DFT results

* Pd5Ga2 (Pnma), no spin: r²SCAN energy of formation -0.56 eV per atom
* Ir2ThO6 (P-31m, No. 162): r²SCAN energy of formation -1.82 eV per atom
* L-SbOF (Pnma): r²SCAN energy of formation -1.88 eV per atom
* CdNa2SiO4 (Pc, No. 7): r²SCAN energy of formation -2.22 eV per atom
* BeCd8Mg3Te12 (P1, No. 1): HSEsol energy of formation -0.64 eV per atom
* In2Zr3N (P4_132, No. 213): r²SCAN energy of formation -0.86 eV per atom
* TlSc3N (Pm-3m, No. 221): r2SCAN+rVV10 energy of formation -1.25 eV per atom
* Ti2SrBaO6 (P4/mmm, No. 123): r²SCAN energy of formation -3.43 eV per atom
* Al2Ca5Si2N8 (Pbcn, No. 60): r²SCAN energy of formation -1.43 eV per atom
* Ag3Ca3GeP2 (P-62m, No. 189): r²SCAN energy of formation -0.77 eV per atom
* Ga2Co3Fe3 (Pmmm, No. 47): r²SCAN energy of formation -0.16 eV per atom
* Nb2NaTeSe3 (P3m1, No. 156): r2SCAN+rVV10 energy of formation -0.99 eV per atom